{"formula": "yttrium germanide (Y5Ge4)", "sg": "Cmce", "case": "(100) face", "xc": "r²SCAN", "remark": "on (100), next to Ge and Y", "DFT-r2SCAN energy of side-by-side H2 dissociation products [eV]": -1.14}
{"formula": "barium magnesium gallium silicide (BaMg2GaSi)", "sg": "I4mm", "case": "(103) face", "xc": "r²SCAN", "remark": "on the MgSi side of (103), next to Ba, Ga and Si", "DFT-r2SCAN energy of side-by-side H2 dissociation products [eV]": -0.66}
{"formula": "zirconium tantalum nitride (ZrTaN)", "sg": "P4/nmm", "case": "(110) face", "xc": "r²SCAN", "remark": "on (110), next to Ta and Zr", "DFT-r2SCAN energy of side-by-side H2 dissociation products [eV]": -2.33}
{"formula": "ScTi2N2", "sg": "Immm", "case": "(103) surface", "xc": "r²SCAN", "remark": "on (103), next to Sc and Ti", "DFT-r2SCAN energy of side-by-side H2 dissociation products [eV]": -1.82}